compound & method & remark & density [g/cm³] & Young's modulus [GPa] & mean coordination of the cations & mean bond length [Å] & formation energy [eV/atom] \\
\hline
a-Zr–Sc–Hf–O–N (26.6 at.% Zr, 8.3 at.% Sc, 4.8 at.% Hf, 30.8 at.% O and 29.6 at.% N) & r2SCAN+rVV10 & a learned potential made the glass & 5.753 & 149.215 & 5.784 & 2.152 & -2.677 \\